Simulation summary

We ran ωB97M-V//ωB97X-D3(BJ) on the gas-phase dissociative electron attachment e⁻ + Zr(NHMe)(NMe2)3 → Zr(NHMe)(NMe2)2⁻ (rearranged) + NMe2 (remark: not checked against measurements) and found that its 0 K thermochemical threshold energy is 3.66 eV.